r2SCAN+U predicts that monoclinic FeOF in #4 has an electron band mass of 9.70 m₀. DFT (r2SCAN) predicts that tetragonal BaPtIn₃ in #107 has a bandwidth of hyperbolic dispersion of 0.00 eV and an average imaginary part of the interband relative permittivity (800–2500 nm) of 31.